First-principles data

interstitial H near the interface of amorphous Hf0.5Zr0.5O2 on amorphous SiO2 (1.3 Å into the amorphous SiO2 from interface 1, bonded to 1 O at charge +1, bonded to 1 Si at charge -1) was studied in hybrid DFT (HSE06) (remark: one site in one model; a metastable level; the H stays a proton, with its electrons on the stack's own atoms; its depth differs with its charge; this method missed its lab check), where its E(0/-1) − E_V, with E_V of amorphous Hf₀.₅Zr₀.₅O₂ equals 2.33 eV, its depth of the (0/-1) defect level below the conduction band edge of amorphous Hf₀.₅Zr₀.₅O₂ equals 2.98 eV, its E(0/-1) − E_V, with E_V of amorphous SiO₂ equals 3.10 eV and its depth of the (0/-1) defect level below the conduction band edge of amorphous SiO₂ equals 4.37 eV.